Calculated properties

1. Ti4In2C(001) slab [I41/amd], d_slab = 6.4 Å: r2SCAN surface energy γ 1.1 J/m2
2. YNi4Sn6 [I-42m], (001) surface, 13.9 Å film: HSE06 (remark: doubtful: it includes the strain energy of another functional's geometry) surface energy γ 0.6 J/m2
3. Y2ScZr3N6(010) slab [C2/m], d_slab = 4.9 Å: PET-OMat-S (machine-learned potential) surface energy γ 2.3 J/m2
4. TaMoN(101) slab [P4/nmm], d_slab = 11.4 Å: PBEsol surface energy γ 3.5 J/m2
5. NaPSe3(110) slab [C2/m], d_slab = 12.0 Å: PBEsol+D3(BJ) (remark: doubtful: it includes the strain energy of another functional's geometry) surface energy γ 0.3 J/m2
6. Ta2Pd(001) slab [P4/nmm], d_slab = 9.3 Å: MS1 (remark: doubtful: it includes the strain energy of another functional's geometry) surface energy γ 3.4 J/m2
7. Ca2Cu2PAs [P-6m2], (11-20) surface, 6.1 Å film: optB86b-vdW (remark: doubtful: it includes the strain energy of another functional's geometry) surface energy γ 1.3 J/m2
8. Y2Pd4Sn [R-3m], (10-11) surface, 11.6 Å film: PET-OMat-S (machine-learned potential) surface energy γ 1.1 J/m2
9. AuSnBi(110) slab [F-43m], d_slab = 7.2 Å: HSE06 (remark: doubtful: it includes the strain energy of another functional's geometry) surface energy γ 0.4 J/m2
10. ilmenite-type zinc metatitanate(10-11) slab [R-3], d_slab = 8.4 Å: HISS (remark: doubtful: it includes the strain energy of another functional's geometry) surface energy γ 1.2 J/m2
11. RbKSe5(010) slab [Cm], d_slab = 16.8 Å: PET-OMat-S (machine-learned potential) surface energy γ 0.2 J/m2
12. Zr2CuZn6(10-10) slab [P-3m1], d_slab = 9.3 Å: HSE06 (remark: doubtful: it includes the strain energy of another functional's geometry) surface energy γ 1.4 J/m2